Simulation summary

## CTaTi2 (Fddd, No. 70), NSP calculation
DFT-r2SCAN results
mass density: 8.21 g/cm3
cohesive energy per atom: 6.65 eV/atom
D(E_F): 0.791 per eV per atom

## FeB-type MnB (Pnma)
DFT-r2SCAN results
mass density: 6.56 g/cm3
energy relative to competing phases: -81 meV/atom
cohesive energy per atom: 5.18 eV/atom
D(E_F): 0.19 per eV per atom
experiment: density = 6.2 g/cm³ (288 K)

## O5RhSr2 (Pnma, No. 62)
DFT-r2SCAN results
mass density: 5.58 g/cm3
energy relative to competing phases: 8 meV/atom
cohesive energy per atom: 4.84 eV/atom

## Cr2SiOSe4 (R3m)
r²SCAN+rVV10 results
mass density: 4.54 g/cm3
energy relative to competing phases: 52 meV/atom
cohesive energy per atom: 4.38 eV/atom

## Bi2CoCuO6 (P21/c, No. 14)
r²SCAN+U+rVV10 results
mass density: 8.52 g/cm3
energy relative to competing phases: 36 meV/atom

## H3NaSSe (C2/m, No. 12)
r²SCAN+rVV10 results
mass density: 1.66 g/cm3
energy relative to competing phases: 54 meV/atom
cohesive energy per atom: 2.71 eV/atom

## Ba5GeN2 (Pbam, No. 55)
DFT-r2SCAN results
mass density: 4.95 g/cm3
energy relative to competing phases: 74 meV/atom
cohesive energy per atom: 3.52 eV/atom
D(E_F): 0.03 per eV per atom

## In2O6Ru (P212121, No. 19)
DFT-r2SCAN results
mass density: 6.47 g/cm3
energy relative to competing phases: 60 meV/atom
cohesive energy per atom: 4.50 eV/atom
D(E_F): 0.19 per eV per atom